First-principles data

DFT-HSE06 gives rhombohedral BiAu<sub>3</sub>Rb<sub>2</sub> in R3m, rhombohedral a calculated E<sub>g</sub> of 0.0 eV.